DFT results

Crystal & Symmetry & Case & Functional & Remark & Result \\
\hline
cubic GaSb & - & phosphorus on the gallium site, N$_{defect}$ = 1E+20 cm-3, zero defect charge & r²SCAN + T-matrix and Boltzmann transport & this method missed its lab check; rough, as its electronic state depends on the k-points & mean phonon-defect scattering rate at 0.5 THz (force-constant perturbation only) 1.2 ns⁻¹; mean phonon-defect scattering rate at 1 THz (force-constant perturbation only) 69 ns⁻¹; mean phonon-defect scattering rate at 1.5 THz (force-constant perturbation only) 94 ns⁻¹; mean phonon-defect scattering rate at 2 THz (force-constant perturbation only) 43 ns⁻¹; mean phonon-defect scattering rate at 3 THz (force-constant perturbation only) 13 ns⁻¹ \\
zinc-blende AlAs & F-43m & carbon on the aluminum site, uncharged, spin moment 1 μ$_B$ per defect, 1e20 defects per cm³ & HSE06 (partly with r²SCAN force constants) + T-matrix and Boltzmann transport & the same calculation in r2SCAN missed its lab check; leaves out scattering by the defect's spin or reorientation; the change in the bonds probably reaches beyond the atoms calculated; from a small supercell, whose images affect the defect strongly & mean phonon-defect scattering rate at 0.5 THz (force-constant perturbation only) 0.013 ns⁻¹; mean phonon-defect scattering rate at 1 THz (force-constant perturbation only) 0.22 ns⁻¹; mean phonon-defect scattering rate at 1.5 THz (force-constant perturbation only) 1.3 ns⁻¹; mean phonon-defect scattering rate at 2 THz (force-constant perturbation only) 5.9 ns⁻¹; mean phonon-defect scattering rate at 3 THz (force-constant perturbation only) 36 ns⁻¹; mean phonon-defect scattering rate at 4 THz (force-constant perturbation only) 28 ns⁻¹ \\
ZnInGaO$_4$ & R3m & platinum on the indium site, ordered host, 1×10²⁰ defects per cm³ in charge state +1, excluding free-carrier scattering & PBEsol (partly with r²SCAN force constants) + T-matrix and Boltzmann transport & the same calculation in r2SCAN missed its lab check on dopants that give free carriers; the defect's scattering is probably a little low; the real, disordered material conducts heat much less well & mean phonon-defect scattering rate at 0.5 THz (force-constant perturbation only) 0.0093 ns⁻¹; mean phonon-defect scattering rate at 1 THz (force-constant perturbation only) 0.14 ns⁻¹; mean phonon-defect scattering rate at 1.5 THz (force-constant perturbation only) 0.77 ns⁻¹; mean phonon-defect scattering rate at 2 THz (force-constant perturbation only) 4.2 ns⁻¹; mean phonon-defect scattering rate at 3 THz (force-constant perturbation only) 23 ns⁻¹; mean phonon-defect scattering rate at 4 THz (force-constant perturbation only) 53 ns⁻¹ \\
zinc-blende InP & F-43m & silver on the indium site, charge state -2, free-carrier scattering neglected, defect concentration 1 × 10²⁰ cm⁻³ & HSE06 (partly with r²SCAN force constants) + T-matrix and Boltzmann transport & the same calculation in r2SCAN missed its lab check on dopants that give free carriers; the defect's scattering is probably a little low; the change in the bonds probably reaches beyond the atoms calculated & mean phonon-defect scattering rate at 0.5 THz (force-constant perturbation only) 0.027 ns⁻¹; mean phonon-defect scattering rate at 1 THz (force-constant perturbation only) 0.76 ns⁻¹; mean phonon-defect scattering rate at 1.5 THz (force-constant perturbation only) 27 ns⁻¹; mean phonon-defect scattering rate at 2 THz (force-constant perturbation only) 48 ns⁻¹; mean phonon-defect scattering rate at 3 THz (force-constant perturbation only) 45 ns⁻¹ \\
BN & F-43m & fluorine in an interstitial position, charge state +1, free-carrier scattering neglected, defect concentration 1 × 10²⁰ cm⁻³ & HSE06 (partly with r²SCAN force constants) + T-matrix and Boltzmann transport & the same calculation in r2SCAN missed its lab check on dopants that give free carriers; the defect's scattering is probably a little low; from a small supercell, whose images affect the defect strongly & mean phonon-defect scattering rate at 3 THz (force-constant perturbation only) 0.049 ns⁻¹; mean phonon-defect scattering rate at 4 THz (force-constant perturbation only) 0.17 ns⁻¹; mean phonon-defect scattering rate at 6 THz (force-constant perturbation only) 1.2 ns⁻¹; mean phonon-defect scattering rate at 8 THz (force-constant perturbation only) 8.6 ns⁻¹; mean phonon-defect scattering rate at 12 THz (force-constant perturbation only) 78 ns⁻¹; mean phonon-defect scattering rate at 16 THz (force-constant perturbation only) 90 ns⁻¹ \\
wurtzite AlN & P63mc & As on N's site, charge +1, 1 unpaired electron, no free-carrier scattering, 1e20 defects/cm³ & r²SCAN + T-matrix and Boltzmann transport & this method missed its lab check on dopants that give free carriers; the defect's scattering is probably a little low; leaves out scattering by the defect's spin or reorientation & mean phonon-defect scattering rate at 2 THz (force-constant perturbation only) 4.7 ns⁻¹; mean phonon-defect scattering rate at 3 THz (force-constant perturbation only) 33 ns⁻¹; mean phonon-defect scattering rate at 4 THz (force-constant perturbation only) 160 ns⁻¹; mean phonon-defect scattering rate at 6 THz (force-constant perturbation only) 230 ns⁻¹; mean phonon-defect scattering rate at 8 THz (force-constant perturbation only) 160 ns⁻¹; mean phonon-defect scattering rate at 12 THz (force-constant perturbation only) 160 ns⁻¹ \\
4H-SiC & - & silver on the carbon site, 4H, hex. C site, net charge +3, 1E+20 defects/cc, excl. free-carrier scattering & PBEsol (partly with r²SCAN force constants) + T-matrix and Boltzmann transport & the same calculation in r2SCAN missed its lab check on dopants that give free carriers; the defect's scattering is probably a little low; from a small supercell, whose images affect the defect strongly & mean phonon-defect scattering rate at 2 THz (force-constant perturbation only) 2.1 ns⁻¹; mean phonon-defect scattering rate at 3 THz (force-constant perturbation only) 340 ns⁻¹; mean phonon-defect scattering rate at 4 THz (force-constant perturbation only) 48 ns⁻¹; mean phonon-defect scattering rate at 6 THz (force-constant perturbation only) 35 ns⁻¹; mean phonon-defect scattering rate at 8 THz (force-constant perturbation only) 110 ns⁻¹; mean phonon-defect scattering rate at 12 THz (force-constant perturbation only) 120 ns⁻¹ \\
bixbyite In$_2$O$_3$ & - & silicon on the indium site, S$_6$ site of the In sublattice, net charge +1, 1x10^20 defects per cm^3, ignoring scattering by free electrons and holes & HSE06 (partly with r²SCAN force constants) + T-matrix and Boltzmann transport & the same calculation in r2SCAN missed its lab check on dopants that give free carriers; the defect's scattering is probably a little low & mean phonon-defect scattering rate at 0.5 THz (force-constant perturbation only) 0.0058 ns⁻¹; mean phonon-defect scattering rate at 1 THz (force-constant perturbation only) 0.096 ns⁻¹; mean phonon-defect scattering rate at 1.5 THz (force-constant perturbation only) 0.59 ns⁻¹; mean phonon-defect scattering rate at 2 THz (force-constant perturbation only) 2.4 ns⁻¹; mean phonon-defect scattering rate at 3 THz (force-constant perturbation only) 25 ns⁻¹; mean phonon-defect scattering rate at 4 THz (force-constant perturbation only) 53 ns⁻¹ \\
corundum-type Ga$_2$O$_3$ & - & lithium in an interstitial position, charge state +1, free-carrier scattering neglected, defect concentration 1 × 10²⁰ cm⁻³ & PBEsol (partly with r²SCAN force constants) + T-matrix and Boltzmann transport & the same calculation in r2SCAN missed its lab check on dopants that give free carriers; the defect's scattering is probably a little low & mean phonon-defect scattering rate at 1.5 THz (force-constant perturbation only) 0.68 ns⁻¹; mean phonon-defect scattering rate at 2 THz (force-constant perturbation only) 2.2 ns⁻¹; mean phonon-defect scattering rate at 3 THz (force-constant perturbation only) 19 ns⁻¹; mean phonon-defect scattering rate at 4 THz (force-constant perturbation only) 59 ns⁻¹; mean phonon-defect scattering rate at 6 THz (force-constant perturbation only) 52 ns⁻¹; mean phonon-defect scattering rate at 8 THz (force-constant perturbation only) 95 ns⁻¹ \\
MgO & Fm-3m & C on O's site, charge -2, no free-carrier scattering, 1e20 defects/cm³ & PBEsol (partly with r²SCAN force constants) + T-matrix and Boltzmann transport & the same calculation in r2SCAN missed its lab check on dopants that give free carriers; the defect's scattering is probably a little low & mean phonon-defect scattering rate at 2 THz (force-constant perturbation only) 0.16 ns⁻¹; mean phonon-defect scattering rate at 3 THz (force-constant perturbation only) 0.89 ns⁻¹; mean phonon-defect scattering rate at 4 THz (force-constant perturbation only) 4.5 ns⁻¹; mean phonon-defect scattering rate at 6 THz (force-constant perturbation only) 68 ns⁻¹; mean phonon-defect scattering rate at 8 THz (force-constant perturbation only) 160 ns⁻¹; mean phonon-defect scattering rate at 12 THz (force-constant perturbation only) 180 ns⁻¹ \\
monoclinic HfO$_2$ & P2$_1$/c & tantalum on the hafnium site, charge state +1, free-carrier scattering neglected, defect concentration 1 × 10²⁰ cm⁻³ & HSE06 (partly with r²SCAN force constants) + T-matrix and Boltzmann transport & the same calculation in r2SCAN missed its lab check on dopants that give free carriers; the defect's scattering is probably a little low; the change in the bonds probably reaches beyond the atoms calculated; the host's anharmonic force constants fit less well than usual & mean phonon-defect scattering rate at 1.5 THz (force-constant perturbation only) 0.18 ns⁻¹; mean phonon-defect scattering rate at 2 THz (force-constant perturbation only) 0.67 ns⁻¹; mean phonon-defect scattering rate at 3 THz (force-constant perturbation only) 4.9 ns⁻¹; mean phonon-defect scattering rate at 4 THz (force-constant perturbation only) 11 ns⁻¹; mean phonon-defect scattering rate at 6 THz (force-constant perturbation only) 15 ns⁻¹; mean phonon-defect scattering rate at 8 THz (force-constant perturbation only) 32 ns⁻¹ \\
cubic GaAs & - & carbon on the gallium site, charge state +1, free-carrier scattering neglected, defect concentration 1 × 10²⁰ cm⁻³ & r²SCAN + T-matrix and Boltzmann transport & this method missed its lab check on dopants that give free carriers; the defect's scattering is probably a little low & mean phonon-defect scattering rate at 0.5 THz (force-constant perturbation only) 0.0049 ns⁻¹; mean phonon-defect scattering rate at 1 THz (force-constant perturbation only) 0.12 ns⁻¹; mean phonon-defect scattering rate at 1.5 THz (force-constant perturbation only) 1.6 ns⁻¹; mean phonon-defect scattering rate at 2 THz (force-constant perturbation only) 18 ns⁻¹; mean phonon-defect scattering rate at 3 THz (force-constant perturbation only) 65 ns⁻¹; mean phonon-defect scattering rate at 4 THz (force-constant perturbation only) 14 ns⁻¹ \\
diamond cubic Si & Fd-3m & Ta on Si's site, neutral, 1 unpaired electron, 1e20 defects/cm³ & r²SCAN + T-matrix and Boltzmann transport & this method missed its lab check; leaves out scattering by the defect's spin or reorientation; rough, as its electronic state depends on the k-points; sensitive to a small gap between the defect's levels & mean phonon-defect scattering rate at 1 THz (force-constant perturbation only) 0.67 ns⁻¹; mean phonon-defect scattering rate at 1.5 THz (force-constant perturbation only) 3.9 ns⁻¹; mean phonon-defect scattering rate at 2 THz (force-constant perturbation only) 16 ns⁻¹; mean phonon-defect scattering rate at 3 THz (force-constant perturbation only) 170 ns⁻¹; mean phonon-defect scattering rate at 4 THz (force-constant perturbation only) 210 ns⁻¹; mean phonon-defect scattering rate at 6 THz (force-constant perturbation only) 100 ns⁻¹ \\
α-Al$_2$O$_3$ & R-3c & hydrogen in an interstitial position, charge state -1, free-carrier scattering neglected, defect concentration 1 × 10²⁰ cm⁻³ & HSE06 (partly with r²SCAN force constants) + T-matrix and Boltzmann transport & the same calculation in r2SCAN missed its lab check on dopants that give free carriers; the defect's scattering is probably a little low & mean phonon-defect scattering rate at 2 THz (force-constant perturbation only) 0.77 ns⁻¹; mean phonon-defect scattering rate at 3 THz (force-constant perturbation only) 4.0 ns⁻¹; mean phonon-defect scattering rate at 4 THz (force-constant perturbation only) 13 ns⁻¹; mean phonon-defect scattering rate at 6 THz (force-constant perturbation only) 120 ns⁻¹; mean phonon-defect scattering rate at 8 THz (force-constant perturbation only) 120 ns⁻¹; mean phonon-defect scattering rate at 12 THz (force-constant perturbation only) 140 ns⁻¹ \\
C & Fd-3m & Au on C's site, neutral, 3 unpaired electrons, 1e20 defects/cm³ & HSE06 (partly with r²SCAN force constants) + T-matrix and Boltzmann transport & the same calculation in r2SCAN missed its lab check; leaves out scattering by the defect's spin or reorientation; from a small supercell, whose images affect the defect strongly & mean phonon-defect scattering rate at 4 THz (force-constant perturbation only) 0.21 ns⁻¹; mean phonon-defect scattering rate at 6 THz (force-constant perturbation only) 1.1 ns⁻¹; mean phonon-defect scattering rate at 8 THz (force-constant perturbation only) 4.2 ns⁻¹; mean phonon-defect scattering rate at 12 THz (force-constant perturbation only) 63 ns⁻¹; mean phonon-defect scattering rate at 16 THz (force-constant perturbation only) 160 ns⁻¹; mean phonon-defect scattering rate at 24 THz (force-constant perturbation only) 100 ns⁻¹ \\
beta-Si$_3$N$_4$ & P6$_3$/m & arsenic on the silicon site, charge state -1, off-site As (interstitial–vacancy-like), free-carrier scattering neglected, defect concentration 1×10²⁰ cm⁻³ & PBEsol (partly with r²SCAN force constants) + T-matrix and Boltzmann transport & the same calculation in r2SCAN missed its lab check on dopants that give free carriers; the defect's scattering is probably a little low; this method makes the pure crystal's conductivity far too high & mean phonon-defect scattering rate at 2 THz (force-constant perturbation only) 1.0 ns⁻¹; mean phonon-defect scattering rate at 3 THz (force-constant perturbation only) 9.8 ns⁻¹; mean phonon-defect scattering rate at 4 THz (force-constant perturbation only) 13 ns⁻¹; mean phonon-defect scattering rate at 6 THz (force-constant perturbation only) 160 ns⁻¹; mean phonon-defect scattering rate at 8 THz (force-constant perturbation only) 150 ns⁻¹; mean phonon-defect scattering rate at 12 THz (force-constant perturbation only) 130 ns⁻¹ \\
wurtzite BeO & P63mc & H on O's site, charge +1, no free-carrier scattering, 1e20 defects/cm³ & PBEsol (partly with r²SCAN force constants) + T-matrix and Boltzmann transport & the same calculation in r2SCAN missed its lab check on dopants that give free carriers; the defect's scattering is probably a little low & mean phonon-defect scattering rate at 3 THz (force-constant perturbation only) 0.66 ns⁻¹; mean phonon-defect scattering rate at 4 THz (force-constant perturbation only) 2.9 ns⁻¹; mean phonon-defect scattering rate at 6 THz (force-constant perturbation only) 40 ns⁻¹; mean phonon-defect scattering rate at 8 THz (force-constant perturbation only) 80 ns⁻¹; mean phonon-defect scattering rate at 12 THz (force-constant perturbation only) 79 ns⁻¹; mean phonon-defect scattering rate at 16 THz (force-constant perturbation only) 77 ns⁻¹ \\
hexagonal GaN & - & germanium on the gallium site, charge state +1, free-carrier scattering neglected, defect concentration 1 × 10²⁰ cm⁻³ & HSE06 (partly with r²SCAN force constants) + T-matrix and Boltzmann transport & the same calculation in r2SCAN missed its lab check on dopants that give free carriers; the defect's scattering is probably a little low & mean phonon-defect scattering rate at 1 THz (force-constant perturbation only) 0.0030 ns⁻¹; mean phonon-defect scattering rate at 1.5 THz (force-constant perturbation only) 0.016 ns⁻¹; mean phonon-defect scattering rate at 2 THz (force-constant perturbation only) 0.056 ns⁻¹; mean phonon-defect scattering rate at 3 THz (force-constant perturbation only) 0.35 ns⁻¹; mean phonon-defect scattering rate at 4 THz (force-constant perturbation only) 1.7 ns⁻¹; mean phonon-defect scattering rate at 6 THz (force-constant perturbation only) 11 ns⁻¹ \\
zinc-blende Ge$_{0.5}$Si$_{0.5}$ & - & beryllium on the silicon site, ordered host, 1×10²⁰ defects per cm³ in charge state -2, excluding free-carrier scattering & PBEsol (partly with r²SCAN force constants) + T-matrix and Boltzmann transport & the same calculation in r2SCAN missed its lab check on dopants that give free carriers; the change in the bonds probably reaches beyond the atoms calculated; the real, disordered material conducts heat much less well & mean phonon-defect scattering rate at 0.5 THz (force-constant perturbation only) 0.0052 ns⁻¹; mean phonon-defect scattering rate at 1 THz (force-constant perturbation only) 0.089 ns⁻¹; mean phonon-defect scattering rate at 1.5 THz (force-constant perturbation only) 0.56 ns⁻¹; mean phonon-defect scattering rate at 2 THz (force-constant perturbation only) 3.6 ns⁻¹; mean phonon-defect scattering rate at 3 THz (force-constant perturbation only) 25 ns⁻¹; mean phonon-defect scattering rate at 4 THz (force-constant perturbation only) 20 ns⁻¹ \\
zinc-blende AlP & - & germanium on the aluminum site, charge state +1, free-carrier scattering neglected, defect concentration 1 × 10²⁰ cm⁻³ & PBEsol (partly with r²SCAN force constants) + T-matrix and Boltzmann transport & the same calculation in r2SCAN missed its lab check on dopants that give free carriers; the defect's scattering is probably a little low & mean phonon-defect scattering rate at 1 THz (force-constant perturbation only) 0.012 ns⁻¹; mean phonon-defect scattering rate at 1.5 THz (force-constant perturbation only) 0.077 ns⁻¹; mean phonon-defect scattering rate at 2 THz (force-constant perturbation only) 0.29 ns⁻¹; mean phonon-defect scattering rate at 3 THz (force-constant perturbation only) 4.5 ns⁻¹; mean phonon-defect scattering rate at 4 THz (force-constant perturbation only) 19 ns⁻¹; mean phonon-defect scattering rate at 6 THz (force-constant perturbation only) 27 ns⁻¹ \\
Ge-I & - & substitutional tellurium dopant, charge state +2, free-carrier scattering neglected, defect concentration 1 × 10²⁰ cm⁻³ & HSE06 (partly with r²SCAN force constants) + T-matrix and Boltzmann transport & the same calculation in r2SCAN missed its lab check on dopants that give free carriers; from a small supercell, whose images affect the defect strongly & mean phonon-defect scattering rate at 0.5 THz (force-constant perturbation only) 0.010 ns⁻¹; mean phonon-defect scattering rate at 1 THz (force-constant perturbation only) 0.19 ns⁻¹; mean phonon-defect scattering rate at 1.5 THz (force-constant perturbation only) 1.4 ns⁻¹; mean phonon-defect scattering rate at 2 THz (force-constant perturbation only) 15 ns⁻¹; mean phonon-defect scattering rate at 3 THz (force-constant perturbation only) 14 ns⁻¹; mean phonon-defect scattering rate at 4 THz (force-constant perturbation only) 6.0 ns⁻¹ \\
wurtzite InN & - & arsenic on the indium site, charge state +2, free-carrier scattering neglected, defect concentration 1 × 10²⁰ cm⁻³ & PBEsol (partly with r²SCAN force constants) + T-matrix and Boltzmann transport & the same calculation in r2SCAN missed its lab check on dopants that give free carriers; the defect's scattering is probably a little low; the host's gap nearly or wholly closes in this functional & mean phonon-defect scattering rate at 0.5 THz (force-constant perturbation only) 0.0092 ns⁻¹; mean phonon-defect scattering rate at 1 THz (force-constant perturbation only) 0.16 ns⁻¹; mean phonon-defect scattering rate at 1.5 THz (force-constant perturbation only) 0.96 ns⁻¹; mean phonon-defect scattering rate at 2 THz (force-constant perturbation only) 4.3 ns⁻¹; mean phonon-defect scattering rate at 3 THz (force-constant perturbation only) 37 ns⁻¹; mean phonon-defect scattering rate at 4 THz (force-constant perturbation only) 46 ns⁻¹ \\
rutile GeO2 & P42/mnm & Al on Ge's site, charge -1, no free-carrier scattering, 1e20 defects/cm³ & PBEsol (partly with r²SCAN force constants) + T-matrix and Boltzmann transport & the same calculation in r2SCAN missed its lab check on dopants that give free carriers; the defect's scattering is probably a little low & mean phonon-defect scattering rate at 1.5 THz (force-constant perturbation only) 0.045 ns⁻¹; mean phonon-defect scattering rate at 2 THz (force-constant perturbation only) 0.12 ns⁻¹; mean phonon-defect scattering rate at 3 THz (force-constant perturbation only) 0.71 ns⁻¹; mean phonon-defect scattering rate at 4 THz (force-constant perturbation only) 3.4 ns⁻¹; mean phonon-defect scattering rate at 6 THz (force-constant perturbation only) 17 ns⁻¹; mean phonon-defect scattering rate at 8 THz (force-constant perturbation only) 16 ns⁻¹ \\
B4 ZnO & - & sodium on the zinc site, charge state -1, free-carrier scattering neglected, defect concentration 1 × 10²⁰ cm⁻³ & PBEsol (partly with r²SCAN force constants) + T-matrix and Boltzmann transport & the same calculation in r2SCAN missed its lab check on dopants that give free carriers; the defect's scattering is probably a little low; the longest shear waves are probably too slow & mean phonon-defect scattering rate at 0.5 THz (force-constant perturbation only) 0.032 ns⁻¹; mean phonon-defect scattering rate at 1 THz (force-constant perturbation only) 0.41 ns⁻¹ \\